{"formula": "InWN3", "sg": "P21/m", "xc": "DFT-HSE06", "theoretical band-gap energy [eV]": 2.05}
{"formula": "Cd3BeS2Te2", "sg": "R3m", "xc": "DFT-r2SCAN", "remark": "doubtful", "mean phonon thermal conductivity κ_ph at a temperature of 300 K [W/m·K]": 4.085, "phonon thermal conductivity along the c-axis at 300 K [W/m·K]": 2.372, "orientation-averaged phonon thermal conductivity at 300 K for isotopically pure material [W/m·K]": 4.202}